With GAM, we obtain for HfTi₅Ni₄Zn₂ (I4/mmm) a theoretical band gap of 0.00 eV.
With hybrid DFT (HSE06), we obtain for Ta2Si (I4/mcm) a theoretical band gap of 0.00 eV. In the lab, it shows a band gap of 0 eV (metallic, no gap).
Calculations on Y₇ScO₁₂ (Pm) with hybrid DFT (HSE06) yield a theoretical band gap of 4.37 eV.
Calculations on the YAgCu (110) surface (I4mm) (10.0 Å thick layer) with DFT (r2SCAN) yield a theoretical band gap of 0.00 eV.
With hybrid DFT (HSE06), we obtain for a (101) film of TiBi₂ (thickness of about 9 Å, with substitution of the outermost Bi by Sb) a theoretical band gap of 0.00 eV.
With hybrid DFT (HSE06), we obtain for the Ca₂Ag₆Zn (0001) surface (P3̄m1) (12.1 Å thick layer) a theoretical band gap of 0.00 eV.
Calculations on the (100) surface of Hf2CoGe2 (P4/mbm) (12.4 Å film) with HSEsol yield a theoretical band gap of 0.00 eV.
With hybrid DFT (HSE06), we obtain for the (010) surface of CsSnF2Br (Cm) (3.6 Å film) a theoretical band gap of 3.96 eV.
Calculations on a (100) film of AuGeTe₄ (film thickness ~10 Å, plane indexed on the ordered lattice, S replacing the outermost Te atoms) with hybrid DFT (HSE06) yield a theoretical band gap of 0.00 eV.
Calculations on gallium phosphide (P4₂/mnm) with hybrid DFT (HSE06) yield a theoretical band gap of 1.88 eV. Experimentally, GaP (zincblende, F-43m) has a band gap of 2.3 eV (300 K).
Calculations on the MgNbZn₂ (110) surface (P4/mmm) (6.2 Å thick layer) with DFT (r2SCAN) yield a theoretical band gap of 0.00 eV.
With hybrid DFT (HSE06), we obtain for a (110) film of Ti₂NbRu₃ (film thickness ~9 Å, {110}-oriented with respect to the parent cubic axes, Al in place of the outermost Ru) a theoretical band gap of 0.00 eV.
Calculations on MgGeAs2 (I-42d) with LC-ωPBE yield a theoretical band gap of 5.84 eV.
Calculations on the (010) surface of CdSnO3 (P21/m) (9.8 Å film) with HSEsol yield a theoretical band gap of 2.30 eV. Experimentally, bulk CdSnO3 (perovskite) has a band gap of 3.0 eV.
With hybrid DFT (HSE06), we obtain for the (100) surface of YCoSi (P4/nmm) (3.9 Å film) a theoretical band gap of 0.00 eV.
With GAM, we obtain for NbIr₃AlSi (I4/mmm) a theoretical band gap of 0.00 eV.